monoclinic HfO₂ in P2₁/c, No. 14, substitutional F impurity at the O site neighboring a substitutional C impurity at the O site (F_O–C_O), charge +2, spin 1/2, on the O site with 3 Hf at a mean 2.08 Å and the O site with 3 Hf at a mean 2.08 Å, about C1 symmetry, nucleus: Hf with 5 O at 2.09 to 2.16 Å, 1 C at 2.20 Å and 1 F at 2.25 Å, 2.2 Å from the atom with the most spin | PBEsol on HSE06 geometries (remark: the isotropic part lacks core polarization) | isotropic ¹⁷⁷Hf hyperfine coupling a: 7.47 MHz | axial ¹⁷⁷Hf hyperfine coupling b (A∥ = a + 2b): 4.56 MHz
HfZrO4 in Pc, vacancy of Hf next to a vacancy of O, polar orthorhombic phase, Hf and Zr in alternate (001) planes, charge -3, spin 1/2, on the O site with 2 Hf and 1 Zr at a mean 2.11 Å, about C1 symmetry, nucleus: Hf with 7 O at 2.04 to 2.24 Å, 3.4 Å from the atom with the most spin | HSE06 (remark: hardly checked against measurements for such a metal; the isotropic part lacks core polarization) | isotropic ¹⁷⁷Hf hyperfine coupling a: 9.33 MHz | axial ¹⁷⁷Hf hyperfine coupling b (A∥ = a + 2b): -0.20 MHz